Simulation summary

[MACE-MPA-0 (machine-learned potential)] TaVMoC2 in R3m: formation energy from the elements = -0.43 eV atom⁻¹
[r2SCAN+SOC] trigonal HgZn₃S₃Te in P3m1, no. 156 (remark: doubtful: it includes the strain energy of another functional's geometry): formation energy from the elements = -0.63 eV atom⁻¹